Computed values

| compound | symmetry | system | theory | remark | result |
|---|---|---|---|---|---|
| O₂ adsorbed on Rh(111) with a precoverage of 3.0 PF₃ nm⁻² | - | in-plane cell area 1.01 nm² | rev-vdW-DF2 | this method missed its lab check on clean surfaces; an adsorbed state may be short-lived | change in adsorption energy from the clean surface (positive if weaker) 0.01 eV |
| anatase TiO2 | I41/amd | Zn on Ti's site, net spin 2 μB at charge +2 and 1 μB at charge +1 | HSE06 | the same atoms are lower as another defect; the host itself traps this carrier about as well | transition level above valence band (+2/+1) 0.60 eV; transition level below conduction band (+2/+1) 3.08 eV |
| single indium adatom on the clean (100) surface of silicon with a p(2×2) buckled-dimer reconstruction | - | - | transition-state theory on rev-vdW-DF2 with r2SCAN+rVV10's prefactor | the same calculation in r2SCAN+rVV10 missed its lab check on barriers; the search for paths was incomplete | rate per path of hopping in the easiest direction (25 °C) 2.7e+08 s⁻¹; rate per path of hopping in the easiest direction (100 °C) 1.8e+09 s⁻¹; rate per path of hopping in the easiest direction (250 °C) 1.6e+10 s⁻¹; rate per path of hopping in the easiest direction (400 °C) 5.3e+10 s⁻¹ |
| amorphous InZnO_x (In/Zn = 1/5) | - | Zn atom (bonded to 4 O and 1 H; to 4 O without the defect; 2.22 Å from the defect) at interstitial H (charge -1; as H on metal; nearest metals Zn at 1.7 Å, Zn at 1.8 Å, Zn at 2.2 Å, Zn at 2.7 Å and Zn at 2.7 Å) | r²SCAN | such values missed their lab check; a learned potential made the glass; usually not the lowest form at this charge; the sign means little, as η is near 1 | quadrupole coupling C_Q of ⁶⁷Zn 14.5 MHz; field-gradient asymmetry η 0.95 |